DFT results

Task: estimate the optB86b-vdW on r2SCAN geometries result for vanadium impurity atoms dissolved in tetragonal WSi₂ in I4/mmm (element-rich limits at μi = μi(pure element) or where a vacancy formation energy reaches zero, other compounds neglected) (remark: not checked against measurements; may not be converged with the cell's size; this route is in doubt).
Answer: Q_int (equilibrium, W-rich, from the most stable site) 7.57 eV and Q_int (equilibrium, Si-rich, from the most stable site) 8.50 eV

Q: What does optB86b-vdW on r2SCAN geometries give for dissolved Ge in W2C in P-31m (rich limits set by the pure elements or spontaneous vacancies, ignoring other compounds) (remark: not checked against measurements)?
A: The Q_int (equilibrium, W-rich, from the most stable site) is 2.93 eV and the Q_int (equilibrium, C-rich, from the most stable site) is 3.01 eV.

Q: What does r²SCAN give for dissolved Nb in MoSi2 in I4/mmm (rich limits set by the pure elements or spontaneous vacancies, ignoring other compounds) (remark: not checked against measurements; may not be converged with the cell's size; this route is in doubt)?
A: The Q_int (equilibrium, Mo-rich, from the most stable site) is 8.60 eV and the Q_int (equilibrium, Si-rich, from the most stable site) is 10.01 eV.

Task: estimate the RPBE on r2SCAN geometries result for indium impurity atoms dissolved in cubic TiN in Fm-3m (element-rich limits at μi = μi(pure element) or where a vacancy formation energy reaches zero, other compounds neglected) (remark: not checked against measurements).
Answer: Q_int (equilibrium, Ti-rich, from the most stable site) 10.33 eV and Q_int (equilibrium, N-rich, from the most stable site) 12.10 eV